Simulation summary

DFT-PBEsol predicts that Pt/Rh(111) (single adatom) has a distance to the nearest Rh atom (at the easiest hop's saddle) of 2.46 Å, a height above the clean surface's outermost atom (at the easiest hop's saddle) of 1.99 Å, a Bader charge (at the easiest hop's saddle) of -0.22 e and a magnitude of its Hirshfeld spin moment (at the easiest hop's saddle) of 0.00 μB.